The (21-30) surface of ErHg3 (space group P63/mmc) was studied in DFT-r2SCAN (remark: perhaps lowered by a distortion), where its specific surface energy equals 0.74 J m-2.

Within DFT-r2SCAN, the (310) facet of MgCd2S3 (space group Cmc21) is found to have a specific surface energy of 0.49 J m-2.